Computed values

We ran one-shot HSE06 on r2SCAN+rVV10 orbitals and geometries on a Pca2_1 ZrO2 (011) slab in vacuum (8 cation layers) (polar c axis, NH2⁻ groups added to the positive face and H⁺ ions to the negative face, 1 of each per 38 Å² surface cell) (remark: not checked against measurements; the bare film is only metastable; sensitive to the arrangement of H) and found that its ionisation energy change ΔIE from the bare film (bulk band-edge reference, two-face average) is 0.35 eV. We ran r2SCAN+rVV10 on a Pca2_1 Hf0.5Zr0.5O2 (011) slab in vacuum (8 cation layers) (spontaneous polarization along c, Hf/Zr/Hf/Zr plane sequence, 1 NH2⁻/37 Å² added to the + face, 1 H⁺/37 Å² to the − face) (remark: not checked against measurements; the bare film is only metastable; sensitive to the arrangement of H) and found that its ionisation energy change ΔIE from the bare film (bulk band-edge reference, two-face average) is 0.37 eV. We ran r2SCAN+rVV10 on an antipolar Pbca HfO2 (100) slab in vacuum (6 cation layers) (top and bottom surfaces each with 1 H2O added per 26 Å², Miller indices of the 10.0 × 5.2 × 5.0 Å cell) (remark: not checked against measurements; the bare film is only metastable; sensitive to the arrangement of H) and found that its ionisation energy change ΔIE from the bare film (bulk band-edge reference, two-face average) is -0.91 eV. We ran one-shot HSE06 on r2SCAN+rVV10 orbitals and geometries on an unsupported orthorhombic TiO2(001) film (α-PbO2 type, Pbcn, 6 cation layers) (Miller indices referred to a 4.5 × 5.5 × 4.9 Å cell, 2×1 surface cell, 2 HF adsorbed per 50 Å² cell on each surface) (remark: not checked against measurements; sensitive to the arrangement of H) and found that its ionisation energy change ΔIE from the bare film (bulk band-edge reference, two-face average) is 0.58 eV.